Q: What does DFT (r2SCAN) give for Pt1 Ru1 (R-3m) (at the lattice parameters of PtCu)?
A: The basal-plane ρ_e-ph at 300 K is 9.760 micro-ohm cm, the phonon contribution to the c-axis resistivity at 300 K is 7.823 micro-ohm cm, the e-ph coupling constant is 0.609 and the electron mean free path (EMFP) at 300 K is 5.024 nm.